Q: What does r2SCAN give for AlGa3Pt4Ca2 (P-4m2)?
A: The resistivity–mean free path product along the worst axis is 26.0 ×10⁻¹⁶ Ω m².

Task: estimate the r²SCAN shifted to the HSE06 gap result for Mg2CuNaF8 (Cmmm).
Answer: threshold energy for direct absorption of 1 per micrometer 3.52 eV, calculated absorption onset relative to the band gap 0.14 eV, threshold energy for direct absorption of 10 per micrometer 3.87 eV, direct optical absorption coefficient α at λ = 589 nm 0.00 per μm and limiting efficiency of a 0.5-micrometre-thick solar cell based on the direct absorption spectrum 0.9 %

Q: What does r²SCAN+U give for NiK3BrF6 (P4/mbm)?
A: The E_hull is 165 meV/atom and the D_calc is 3.03 g cm⁻³.

Q: What does r2SCAN give for GaVTi2 (P4/mmm)?
A: The V_zz at the Ti nucleus is -0.61 ×10²¹ V/m², the Ti quadrupolar asymmetry parameter η_Q is 0.00, the modulus of the titanium nuclear quadrupole coupling e²Qq/h is 3.65 MHz, the maximum titanium nuclear quadrupole resonance (NQR) frequency is 0.783 MHz, the V_zz at the V nucleus is 3.25 ×10²¹ V/m² and the V quadrupolar asymmetry parameter η_Q is 0.00.